| compound | symmetry | system | functional | remark | result |
|---|---|---|---|---|---|
| Al$_3$Cu | C2/m | - | EAM (force field) | - | lowest zone-center optical phonon frequency (negative if imaginary) 153.4 1/cm |
| Sc2NiSe4 | Fd-3m | - | PBE | not the ground state | net spin moment 0.23 Bohr magnetons per atom |
| HfSnO4 | Pmn21 | - | SevenNet-0 (machine-learned potential) | - | formation energy -2.63 eV atom⁻¹ |
| Al4P3As | Amm2 | - | r2SCAN | - | static relative permittivity 9.7 |
| AlIn$_3$O$_6$ | R3 | +1.5% uniaxial strain along [1-100] | PBEsol | - | mean atomic volume 11.6 Å³/atom |
| AuPd | R$\bar{3}$m | +0.8% biaxial strain in the (0001) plane | EAM (force field) | without LO-TO splitting | ω$_{max}$(Γ) 170 1/cm |
| SnGe$_3$Si$_2$N$_8$ | Pm | - | AM05 | - | electron band mass 0.34 m_e |
| VS$_2$ (vanadium(IV) sulfide) | P$\bar{3}$m1 | +3.6% biaxial strain in the (0001) plane, other dimensions held | LDA | - | lowest zone-center optical phonon frequency (negative if imaginary) 221.0 1/cm |
| ZnMgO$_2$ | Cm | +0.75% biaxial strain in the (001) plane | PET-OMAD-S+D3(BJ) (machine-learned potential) | - | strain energy E$_s$ 0.699 meV atom⁻¹; average in-plane stress (σ$_{xx}$ + σ$_{yy}$)/2 (tensile > 0) 1.256 GPa |
| InNi$_2$Sb | Immm | - | MACE-MPA-0 (machine-learned potential) | - | formation energy 0.03 eV atom⁻¹ |
| Al$_2$PAs | R3m | +2.4% biaxial strain in the (0001) plane, other dimensions held | HSE06@PBE | - | calculated electronic band gap 2.17 eV |
| Pt$_3$TeO$_6$ | R3 | - | SCAN | doubtful: it includes the strain energy of another functional's geometry | formation energy -0.36 eV atom⁻¹ |